We ran DFT-r2SCAN on CaPt₄Al₆ in P-6m2 and found that its atomic volume is 17 Å³ per atom.

We ran r2SCAN+rVV10 on Rb3Y2SbTe6 in C2/m and found that its atomic volume is 37 Å³ per atom.

When HfMn10Si2 in Cmcm is calculated with DFT-r2SCAN, the atomic volume is 14 Å³ per atom.

We ran DFT-r2SCAN on CaLa3Pd12 in P4/mmm and found that its atomic volume is 18 Å³ per atom.

When RbCuMnTe₂ in I-4m2 is calculated with r2SCAN+rVV10, the atomic volume is 28 Å³ per atom.

We ran DFT-r2SCAN on GdSeF in P4/nmm and found that its atomic volume is 18 Å³ per atom.

We ran DFT-r2SCAN on V₁₂PdGa₃ in Pmmm and found that its atomic volume is 14 Å³ per atom.

When Cs₅NbS₄Br₂ in Amm2 is calculated with r2SCAN+rVV10, the atomic volume is 41 Å³ per atom.

When MnPd₄Ag₃ in I4/mmm is calculated with DFT-r2SCAN, the atomic volume is 16 Å³ per atom.

When ZrTi₂AuC in P4/mmm is calculated with DFT-r2SCAN, the atomic volume is 16 Å³ per atom.

When Tl₆TeS₂ in P31m is calculated with r2SCAN+rVV10, the atomic volume is 31 Å³ per atom.

We ran DFT-r2SCAN on La₂MnRh₃Sb₄ in P-4m2 and found that its atomic volume is 22 Å³ per atom.